First-principles data

Q: What does HSE06 give for Cs₃SnPb₂Br₉ (#164)?
A: The calculated Eg is 1.6 eV.